First-principles data

crystal	symmetry	functional	result
Cs4Au3F13	C2	PBEsol	calculated minimum direct band gap 1.92 eV
Hg₃BeTe₂Cl₄	P3m1	HSE06	calculated minimum direct band gap 4.01 eV
LiHgVO4	I212121	r2SCAN	calculated minimum direct band gap 2.31 eV
Sr₂BiScO₆	Fm3̄m	r2SCANh	calculated minimum direct band gap 3.83 eV; ρ 6.29 g/cm³; energy relative to competing phases 44 meV per atom
Sr3MoO6	P-1	HSE06	calculated minimum direct band gap 3.46 eV
HgMn2O4	I41/a	r2SCAN+U	calculated minimum direct band gap 0.81 eV
K₂CdSn₄	I4̄2m	HSE06	calculated minimum direct band gap 1.08 eV
Li₅CuSe₃	P3m1	HSE06	calculated minimum direct band gap 2.73 eV; ρ 3.58 g/cm³